First-principles data

compound	symmetry	case	method	remark	result
Ta2W	C2/m	Nb substituting for W, 1 in 12	DFT (r2SCAN)	-	DOS near EF (about ±0.4 eV) 0.956 states/eV per atom
CsTiO6I	P312	(11-20) facet, t_film = 10.4 Å	vdW-DF2	doubtful: it includes the strain energy of another functional's geometry	surface energy γ 0.53 J m⁻²